PBEsol predicts that a substitutional As impurity at the Si site (As_Si) (next to 1 Mo, 5 Si and 4 W) in MoW2HfSi8 (Fmmm) (substituted fraction x = 1/16) has an electronic density of states near the Fermi level (within about 0.4 eV) of 0.279 states/eV per atom.
MS-B86bl gives a substitutional Ti impurity at the Si site (Ti_Si) in CsCl-type RuSi (substituted fraction x = 1/16) an electronic density of states near the Fermi level (within about 0.4 eV) of 0.142 states/eV per atom.